DFT results

According to PBEsol, VP [I41md] (on the lattice of WP) has a near-Fermi-level density of states (DOS, window half-width ≈ 0.2 eV) of 0.338 states/eV per atom and an average v$_{F}$ of 2.160 10⁵ m/s.
At the mBEEF level, MgLa2Y [I-4m2] (remark: doubtful: the average over energy may be far from the value at the Fermi level itself, and can even change the other way) shows a near-Fermi-level density of states (DOS, window half-width ≈ 0.2 eV) of 1.450 states/eV per atom.
According to r2SCAN, Y2AuGe [Amm2] has a near-Fermi-level density of states (DOS, window half-width ≈ 0.2 eV) of 0.356 states/eV per atom and an average v$_{F}$ of 4.088 10⁵ m/s.
At the vdW-DF2 level, Fe [Fm$\bar{3}$m, #225] (P = 2.5 GPa) (remark: doubtful) shows a near-Fermi-level density of states (DOS, window half-width ≈ 0.2 eV) of 1.896 states/eV per atom and an average v$_{F}$ of 3.397 10⁵ m/s.
According to r2SCAN, Fe5Li [P4/mmm] has a near-Fermi-level density of states (DOS, window half-width ≈ 0.2 eV) of 0.586 states/eV per atom, a spin polarization near the Fermi level of -53.87 % and a maximum spin magnetic moment on a single atom of 2.922 Bohr magnetons.
According to r2SCAN, the hafnium nitride Hf$_{2}$N [R$\bar{3}$m, #166] has a near-Fermi-level density of states (DOS, window half-width ≈ 0.2 eV) of 0.683 states/eV per atom, an average v$_{F}$ of 4.044 10⁵ m/s, a C$_{11}$ of 334.2 GPa, a C$_{12}$ of 109.5 GPa, a C$_{13}$ of 103.3 GPa and a C$_{33}$ of 332.5 GPa.
At the r2SCAN+SOC level, the hafnium niobium vanadium carbide HfNbV$_{2}$C$_{4}$ [Pmm2, #25] shows a near-Fermi-level density of states (DOS, window half-width ≈ 0.2 eV) of 0.409 states/eV per atom.
According to PBEsol, the lead oxide PbO$_{2}$ [C2/m, #12] (P = 6 GPa) has a near-Fermi-level density of states (DOS, window half-width ≈ 0.2 eV) of 0.359 states/eV per atom.
At the HSEsol level, the tungsten molybdenum silicide W$_{2}$MoSi [Ama2, #40] (remark: doubtful) shows a near-Fermi-level density of states (DOS, window half-width ≈ 0.2 eV) of 0.313 states/eV per atom.
According to PBEsol, intermetallic MgCd$_{3}$ [I4/mmm, #139] (cell parameters taken from MgAg$_{3}$) has a near-Fermi-level density of states (DOS, window half-width ≈ 0.2 eV) of 0.316 states/eV per atom, an average v$_{F}$ of 11.29 10⁵ m/s, a direction-averaged Drude plasma frequency of 8.999 eV, an intraband plasma frequency ω$_{p}$ (E ∥ ab) of 9.037 eV, an unscreened plasma frequency along c of 8.925 eV and a product of resistivity and electron mean free path, averaged over directions of 8.470 10⁻¹⁶ Ω m².
At the WC level, Mo3W5 [C2] (on the lattice of Nb3W5) shows a near-Fermi-level density of states (DOS, window half-width ≈ 0.2 eV) of 0.542 states/eV per atom.
At the SOGGA level, β-LiAl [Fd$\bar{3}$m, #227] shows a near-Fermi-level density of states (DOS, window half-width ≈ 0.2 eV) of 0.204 states/eV per atom, an average v$_{F}$ of 5.437 10⁵ m/s, a direction-averaged Drude plasma frequency of 3.127 eV and a product of resistivity and electron mean free path, averaged over directions of 29.95 10⁻¹⁶ Ω m².
At the vdW-DF3-opt2 level, SrTi2Ir3 [P4/mmm] shows a near-Fermi-level density of states (DOS, window half-width ≈ 0.2 eV) of 0.620 states/eV per atom.
At the r2SCAN level, intermetallic TiPtCu$_{2}$ [P4/mmm, #123] shows a near-Fermi-level density of states (DOS, window half-width ≈ 0.2 eV) of 1.240 states/eV per atom and an average v$_{F}$ of 2.525 10⁵ m/s.
At the HSEsol level, omega-Nb (+3% [1$\bar{1}$00] uniaxial strain) shows a near-Fermi-level density of states (DOS, window half-width ≈ 0.2 eV) of 0.829 states/eV per atom, an average v$_{F}$ of 5.463 10⁵ m/s, a strain energy E$_{s}$ of 9.550 meV atom⁻¹ and a tension-positive uniaxial stress of 5.847 GPa.
At the PBEsol level, the palladium nickel silicide Pd$_{2}$NiSi$_{6}$ [P$\bar{3}$m1, #164] shows a near-Fermi-level density of states (DOS, window half-width ≈ 0.2 eV) of 0.330 states/eV per atom.
At the PBEsol level, Mg3Ca [Fm-3m] (remark: doubtful: the k-mesh, or the interpolation on it, may be too coarse) shows a near-Fermi-level density of states (DOS, window half-width ≈ 0.2 eV) of 0.594 states/eV per atom and an average v$_{F}$ of 6.227 10⁵ m/s.
According to PBEsol+D3(BJ), AuBiOTe [Cmme, #67] has a near-Fermi-level density of states (DOS, window half-width ≈ 0.2 eV) of 0.024 states/eV per atom.
At the HSE06 level, intermetallic NbCu$_{2}$ [I4/mmm, #139] shows a near-Fermi-level density of states (DOS, window half-width ≈ 0.2 eV) of 0.606 states/eV per atom, a Hill-averaged shear modulus G$_{H}$ of 46.11 GPa, a Young's modulus (Voigt–Reuss–Hill average) of 125.5 GPa, a C$_{11}$ of 213.8 GPa, a C$_{12}$ of 125.9 GPa and a C$_{13}$ of 121.3 GPa.
At the LAK level, the tin germanide SnGe$_{3}$ [P$\bar{4}$m2, #115] shows a near-Fermi-level density of states (DOS, window half-width ≈ 0.2 eV) of 0.026 states/eV per atom.
At the rev-vdW-DF2 level, PtSSe [R$\bar{3}$m, #166] shows a near-Fermi-level density of states (DOS, window half-width ≈ 0.2 eV) of 0.112 states/eV per atom.
According to vdW-DF2, Ti3VCN3 [P4mm] has a near-Fermi-level density of states (DOS, window half-width ≈ 0.2 eV) of 0.582 states/eV per atom.
According to PBEsol, intermetallic TiMoRu$_{2}$ [Cmcm, #63] (cell parameters taken from TiTaRu$_{2}$) has a near-Fermi-level density of states (DOS, window half-width ≈ 0.2 eV) of 1.001 states/eV per atom.
According to LDA+SOC, intermetallic TiRh$_{4}$Zn$_{2}$Mg [P4/mmm, #123] has a near-Fermi-level density of states (DOS, window half-width ≈ 0.2 eV) of 0.392 states/eV per atom.
According to r2SCAN, the ruthenium nickel phosphide RuNiP [P$\bar{6}$2m, #189] has a near-Fermi-level density of states (DOS, window half-width ≈ 0.2 eV) of 0.737 states/eV per atom.
According to r2SCAN+rVV10, intermetallic BaMgCu [P4/nmm, #129] has a near-Fermi-level density of states (DOS, window half-width ≈ 0.2 eV) of 0.704 states/eV per atom.
At the LDA level, intermetallic CoNi$_{4}$Al$_{5}$ [P4/mmm, #123] shows a near-Fermi-level density of states (DOS, window half-width ≈ 0.2 eV) of 0.448 states/eV per atom.
At the HISS level, intermetallic RuSn$_{2}$ [I4/mcm, #140] ((110) in-plane biaxial strain of +2%, no out-of-plane cell relaxation) shows a near-Fermi-level density of states (DOS, window half-width ≈ 0.2 eV) of 0.441 states/eV per atom, a strain energy E$_{s}$ of 15.64 meV atom⁻¹ and an average in-plane normal stress (+ tensile, − compressive) of 6.271 GPa.
At the rev-vdW-DF2 level, the titanium germanide Ti$_{2}$Ge [I4/mcm, #140] shows a near-Fermi-level density of states (DOS, window half-width ≈ 0.2 eV) of 0.545 states/eV per atom.
According to MS1, YCuInGa₄ [P4/mmm] has a near-Fermi-level density of states (DOS, window half-width ≈ 0.2 eV) of 0.386 states/eV per atom.
According to rev-vdW-DF2, intermetallic V$_{5}$Pt [Cmmm, #65] has a near-Fermi-level density of states (DOS, window half-width ≈ 0.2 eV) of 0.878 states/eV per atom.
According to rev-vdW-DF2, YTaAl4 [F-43m] has a near-Fermi-level density of states (DOS, window half-width ≈ 0.2 eV) of 0.310 states/eV per atom.